Computed values

At the LDA+SOC level, phosphorus replacing sulfur (PS) (next to 3 Sn) in WSn<sub>3</sub>S<sub>4</sub>Se<sub>4</sub> [R3m, no. 160] (site fraction 1/8) (remark: doubtful: the average over energy may be far from the value at the Fermi level itself, and can even change the other way) shows a DOS near E<sub>F</sub> (about ±0.4 eV) of 0.429 states/eV per atom.
At the DFT (r2SCAN) level, Co<sub>3</sub>NiAg<sub>2</sub>Al<sub>15</sub> [Cm, no. 8] (remark: doubtful: it includes the strain energy of another functional's geometry) shows an alloy formation enthalpy from the R3m parent compounds CoNiAl<sub>5</sub> and CoAgAl<sub>5</sub> of 14.95 meV per atom.